According to a mean-field microkinetic model on RPBE//rev-vdW-DF2 (worse than guessing on published processes), thermal ALD of TiSi2 on Si/Ti-terminated C54-TiSi2(131) (axes a < b < c) from Ti(CH3CH(CH3)O)4, then SiH4, then H2 (doses: 10 Pa for 2 s then 100 Pa for 10 s then 100 Pa for 10 s, with 5 s purges) (remark: this model missed its lab check; growth from the precursor alone may be false; the model has no sink for the precursor's carbon, so any that stays limits growth; saturation is unsure, as dense layers rebuild the surface; no growth of TiSi2, with solid SiO2 favoured; that may be false, as this functional puts deposition too far uphill) has a net Si growth per cycle at 100 °C of 0.00 atoms/nm² and a net Ti growth per cycle at 100 °C of 0.00 atoms/nm².
At the level of a mean-field microkinetic model on rev-vdW-DF2 (worse than guessing on published processes), thermal ALD of TiSi on Si-terminated TiSi(210) (axes b < c < a) from Ti(C6H6)2, then SiCl4, then H2 (doses: 10 Pa for 2 s then 100 Pa for 10 s then 100 Pa for 10 s, with 5 s purges) (remark: this model missed its lab check; the model has no sink for the precursor's carbon, so any that stays limits growth; some by-products' volatility is assumed; no growth of TiSi, with solid C favoured; that may be false, as this functional puts deposition too far uphill; not yet steady) shows a net Si growth per cycle at 300 °C of 0.0093 atoms/nm² and a net Ti growth per cycle at 300 °C of 0.00 atoms/nm².
At the level of a mean-field microkinetic model on r²SCAN+rVV10//rev-vdW-DF2 (worse than guessing on published processes), thermal ALD of Ti5Si3 on Si/Ti-terminated Ti5Si3(0001) from Ti(CH3)2Cp2, then Si3H8 (doses: 10 Pa for 2 s then 100 Pa for 10 s, with 5 s purges) (remark: this model missed its lab check; the model has no sink for the precursor's carbon, so any that stays limits growth; no growth of Ti5Si3, with solid TiH2 favoured; that may be false, as this functional puts deposition too far uphill) shows a net Si growth per cycle at 100 °C of 0.00 atoms/nm² and a net Ti growth per cycle at 100 °C of 0.00 atoms/nm².
According to a mean-field microkinetic model on rev-vdW-DF2 (worse than guessing on published processes), thermal ALD of MoSi2 on Si-terminated tetragonal MoSi2(112) from Mo(N(CH3)2)4, then Si2Cl6, then H2 (doses: 10 Pa for 2 s then 100 Pa for 10 s then 100 Pa for 10 s, with 5 s purges) (remark: this model missed its lab check; growth from the precursor alone may be false; the model has no sink for the precursor's carbon, so any that stays limits growth; unlimited, CVD-like growth from an endless supply of gas, off the film's composition, with solid MoC favoured) has a net Si growth per cycle at 300 °C of 0.020 atoms/nm².
At the level of a mean-field microkinetic model on optB88-vdW//rev-vdW-DF2 (worse than guessing on published processes), thermally activated (plasma-free) ALD of WSi2 on tetragonal WSi2(112) with Si termination, half-cycles in the order W(C6H6)2, Si2H6 (doses: 10 Pa for 2 s then 100 Pa for 10 s, with 5 s purges) (remark: this model missed its lab check; the model has no sink for the precursor's carbon, so any that stays limits growth; saturation is unsure, as dense layers rebuild the surface; no growth of WSi2; that may be false, as this functional puts deposition too far uphill; the lack of growth may be false, as a ligand can't leave in the model) shows a net Si growth per cycle at 100 °C of 0.00 atoms/nm² and a net W growth per cycle at 100 °C of 0.00 atoms/nm².
According to a mean-field microkinetic model on RPBE//rev-vdW-DF2 (worse than guessing on published processes), thermal ALD of ZrSi2 on Si-terminated ZrSi2(021) (axes c < a < b) from Zr(CH3O)(MeCp)2(CH3), then SiH4, then H2 (doses: 10 Pa for 2 s then 100 Pa for 10 s then 100 Pa for 10 s, with 5 s purges) (remark: this model missed its lab check; the model has no sink for the precursor's carbon, so any that stays limits growth; saturation is unsure, as dense layers rebuild the surface; no growth of ZrSi2, with solid SiC favoured; that may be false, as this functional puts deposition too far uphill; not yet steady) has a net Si growth per cycle at 400 °C of 0.025 atoms/nm² and a net Zr growth per cycle at 400 °C of 0.00 atoms/nm².